rev-vdW-DF2 gives an adsorbed Na monomer on ML 1T-HfS2 (remark: the same calculation in r2SCAN+rVV10 missed its lab check on metal adatoms) an Ead, free-atom reference (negative for exothermic adsorption) of -2.305 eV. r²SCAN+rVV10 gives a Ta adatom on Ru(10-10) (remark: this method missed its lab check on metal adatoms; the slab's magnetism may be an artefact) an Ead, free-atom reference (negative for exothermic adsorption) of -8.289 eV. DFT-PBEsol gives a single Co adatom on Pt(100) (remark: the same calculation in r2SCAN+rVV10 missed its lab check on metal adatoms) an Ead, free-atom reference (negative for exothermic adsorption) of -5.435 eV. RPBE gives a single tungsten adatom on iridium (111) subjected to 1.5% in-plane biaxial compression (remark: the same calculation in r2SCAN+rVV10 missed its lab check on metal adatoms) an Ead, free-atom reference (negative for exothermic adsorption) of -5.911 eV.